Calculated properties

With r2SCAN on HSE06 geometries, we obtain for the Mg_Zr-Y_Zr complex in m-ZrO₂ (charge 0, spin 1/2, about C1 symmetry, nucleus: Y with 7 O at 2.17 to 2.40 Å, part of the defect, 3.23 Å from the atom with the most spin) (remark: the isotropic part lacks core polarization) an isotropic HFCC of ⁸⁹Y of -1.08 MHz and an A_dip(⁸⁹Y) (A∥ = A_iso + 2A_dip) of -0.88 MHz.
Calculations on Y on Hf's site next to Y on Zr's site in HfZrO4 (Pc) (polar orthorhombic phase, Hf and Zr in alternate (001) planes, charge -1, spin 1/2, about C1 symmetry, nucleus: Y with 8 O at 2.15 to 2.98 Å, part of the defect, 2.38 Å from the atom with the most spin) with r2SCAN on HSE06 geometries (remark: this charge is never the stable one; the isotropic part lacks core polarization) yield an isotropic HFCC of ⁸⁹Y of 1.04 MHz and an A_dip(⁸⁹Y) (A∥ = A_iso + 2A_dip) of -0.60 MHz.
With PBEsol on HSE06 geometries, we obtain for Hf on Y's site next to interstitial H in cubic Y2O3 (Ia-3) (charge +1, spin 1/2, on the Y site with 6 O at a mean 2.28 Å, about C1 symmetry, nucleus: Y with 6 O at 2.26 to 2.33 Å and 1 H at 2.41 Å, 2.41 Å from the atom with the most spin) (remark: this charge is never the stable one; the isotropic part lacks core polarization) an isotropic HFCC of ⁸⁹Y of 6.12 MHz and an A_dip(⁸⁹Y) (A∥ = A_iso + 2A_dip) of -0.15 MHz.